compound, space group, method, result
palladium ditelluride, Cmce, r2SCAN+rVV10, Fermi-level density of states g(E_F) in the presence of SOC 0.46 per eV per atom
Mg8Cu2Zn intermetallic, Immm, r2SCAN meta-GGA, density of states at the Fermi level 0.26 per eV per atom
NbFeSb, F-43m, r2SCAN meta-GGA, electron DOS effective mass 0.75 m₀; CB effective density of states at 300 K 1.6e+19 cm⁻³; energy difference between the first and second conduction bands 0.51 eV; hole effective mass 1.0 m₀; hole DOS mass m_dh 4.1 m₀; hole effective density of states (Nv) at 300 K 2.1e+20 cm⁻³
Ti2PdC, R-3m, r2SCAN meta-GGA, principal EFG component V_zz at the Ti site 0.73 ×10²¹ V/m²; asymmetry parameter η of the Ti EFG tensor 0.00; abs(C_Q) for Ti 4.35 MHz; max. NQR freq. (Ti) 0.932 MHz; principal EFG component V_zz at the Pd site 7.92 ×10²¹ V/m²; asymmetry parameter η of the Pd EFG tensor 0.00
Sr2CrO3Br, P4/nmm, HSE06 hybrid DFT, theoretical direct band gap 3.81 eV
CsLiFe2I8, P-3, r2SCAN+U+rVV10, electron DOS effective mass 11 m₀; CB effective density of states at 300 K 8.9e+20 cm⁻³; separation between the lowest conduction band and the next one of the same spin 0.00 eV; hole effective mass 3.2 m₀; hole DOS mass m_dh 3.9 m₀; hole effective density of states (Nv) at 300 K 1.9e+20 cm⁻³
ZnInAl intermetallic, P21/m, r2SCAN meta-GGA, reflectance at 450 nm 82 %; reflectance at 550 nm 81 %; reflectance at 633 nm 80 %; reflectance at 650 nm 79 %
CsAsTe2, P21/c, r2SCAN+rVV10, ⟨q_Bader⟩(Cs) 0.78 e; ⟨q_Bader⟩(As) 0.11 e; ⟨q_Bader⟩(Te) -0.44 e
RaSrMnAmO6, F-43m, r2SCAN+U, manganese 3d occupation number per atom 4.8; band center ε_3d − E_VBM of occupied Mn states -4.64 eV; americium 6d occupation number per atom 1.6; band center ε_6d − E_VBM of occupied Am states -3.86 eV; americium 5f occupation number per atom 5.9; band center ε_5f − E_VBM of occupied Am states -1.63 eV
lithium imide, Pnma, r2SCAN meta-GGA, electron effective mass 0.58 m₀
Mg6PtAu2 intermetallic, P-62m, r2SCAN meta-GGA, imaginary part of the interband dielectric function at 3 eV 6.0; imaginary part of the interband dielectric function at 5 eV 2.5
CsGe2VBr8, P-3, HSE06 hybrid DFT, theoretical direct band gap 2.15 eV
tantalum niobium gallium carbide TaNbGaC, P63mc, r2SCAN meta-GGA, reflectance at 450 nm 48 %; reflectance at 550 nm 46 %; reflectance at 633 nm 47 %; reflectance at 650 nm 47 %
potassium platinum fluoride K2PtF8, C2/m, r2SCAN meta-GGA, Pt–F nearest-neighbor distance 1.87 Å; shortest F–F distance 1.98 Å; K–F nearest-neighbor distance 2.60 Å
VRh3Pt2 intermetallic, Cmmm, r2SCAN meta-GGA, unscreened Drude ħω_p 5.02 eV; minimum unscreened plasma energy over polarizations 3.79 eV; plasmonic figure of merit −ε′/ε″ at 633 nm 0.66; solar absorptivity of the opaque material 24 %; daylight transmittance of a 10 nm film 10 %; spectral width of the indefinite-permittivity range 0.00 eV
C6H17Cl2N3O5Pt, P-1, r2SCAN+rVV10, carbon 2p occupation number per atom 2.6; band center ε_2p − E_VBM of occupied C states -5.06 eV; oxygen 2p occupation number per atom 4.7; band center ε_2p − E_VBM of occupied O states -3.46 eV; chlorine 3p occupation number per atom 5.5; band center ε_3p − E_VBM of occupied Cl states -1.76 eV
HfTiIn2, P4/mmm, r2SCAN meta-GGA, reflectance at 450 nm 46 %; reflectance at 550 nm 46 %; reflectance at 633 nm 48 %; reflectance at 650 nm 48 %
cerium hafnium oxide CeHf3O8, P1, r2SCAN shifted to the HSE06 gap, RI at 589 nm (vibration direction 36° from b) 2.21; principal refractive index at 589 nm (axis inclined 27° to c) 2.23; RI at 589 nm (vibration direction 24° from a) 2.26
lanthanum rhodium sulfide La2RhS, Cmcm, r2SCAN+rVV10, unscreened Drude ħω_p 3.57 eV; minimum unscreened plasma energy over polarizations 1.22 eV; lowest-energy plasmon 11.75 eV; solar absorptivity of the opaque material 47 %; daylight transmittance of a 10 nm film 37 %; spectral width of the indefinite-permittivity range 0.00 eV
strontium copper gold antimonide Sr2CuAuSb2, P-6m2, r2SCAN+rVV10, copper 3d occupation number per atom 9.9; E_F-referenced center of mass of the occupied Cu 3d partial DOS -3.38 eV; gold 5d occupation number per atom 9.8; E_F-referenced center of mass of the occupied Au 5d partial DOS -5.59 eV; antimony 5s occupation number per atom 1.7; E_F-referenced center of mass of the occupied Sb 5s partial DOS -10.20 eV
Sr2Rh3Bi4 intermetallic, Fmmm, r2SCAN+rVV10, abs(C_Q) for Bi 457 MHz; max. NQR freq. (Bi) 75.9 MHz
Ba2MoO5, Pna21, r2SCAN meta-GGA, electron DOS effective mass 10 m₀; CB effective density of states at 300 K 7.9e+20 cm⁻³; energy difference between the first and second conduction bands 0.00 eV; hole effective mass 7.6 m₀; hole DOS mass m_dh 11 m₀; hole effective density of states (Nv) at 300 K 9.1e+20 cm⁻³
Zr4PtZn3 intermetallic, Pmm2, r2SCAN meta-GGA, ΔE_f -0.48 eV/atom
Sc4RhIr2Ga intermetallic, R-3m, r2SCAN meta-GGA, ⟨q_Bader⟩(Sc) 1.59 e; ⟨q_Bader⟩(Rh) -1.36 e; ⟨q_Bader⟩(Ir) -2.13 e; ⟨q_Bader⟩(Ga) -0.75 e